| compound | symmetry | system | functional | result |
|---|---|---|---|---|
| La3Al5O12 | Ia-3d | interstitial S | the study of a defect (r2SCAN, against HSE06's band edges) | defect formation enthalpy at mid-gap EF under the growth conditions most favourable to the defect 4.58 eV; midgap interstitial formation energy E_form relative to the elemental phase 4.52 eV |
| AlCd2AgTe4 | #121 | aluminum-site palladium | the study of a defect (r2SCAN+rVV10, against HSE06's band edges) | defect formation enthalpy at mid-gap EF under the growth conditions most favourable to the defect 1.81 eV |
| Ca2Nb2O7 | P21 | Na on Ca's site | the study of a defect (r2SCAN, against HSE06's band edges, with one trapped carrier's self-interaction removed) | defect formation enthalpy at mid-gap EF under the growth conditions most favourable to the defect 0.50 eV |
| platinum disulfide | #164 | fluorine interstitial | the study of a defect (r2SCAN+rVV10, against HSE06's band edges) | defect formation enthalpy at mid-gap EF under the growth conditions most favourable to the defect 1.82 eV; midgap interstitial formation energy E_form relative to the elemental phase -0.42 eV |
| AgSbSe | #62 | hydrogen interstitial | the study of a defect (r2SCAN+rVV10, against HSE06's band edges) | defect formation enthalpy at mid-gap EF under the growth conditions most favourable to the defect 1.74 eV |
| Bi2O6S | #15 | nitrogen interstitial | the study of a defect (r2SCAN, against HSE06's band edges) | defect formation enthalpy at mid-gap EF under the growth conditions most favourable to the defect 4.34 eV; midgap interstitial formation energy E_form relative to the elemental phase 3.31 eV |
| 4H-SnS2 | P63mc | Rh on Sn's site | the study of a defect (r2SCAN+rVV10, against HSE06's band edges) | defect formation enthalpy at mid-gap EF under the growth conditions most favourable to the defect 0.38 eV |
| S12A7 | #82 | magnesium interstitial | the study of a defect (r2SCAN, against HSE06's band edges) | defect formation enthalpy at mid-gap EF under the growth conditions most favourable to the defect -0.23 eV; midgap interstitial formation energy E_form relative to the elemental phase -0.97 eV |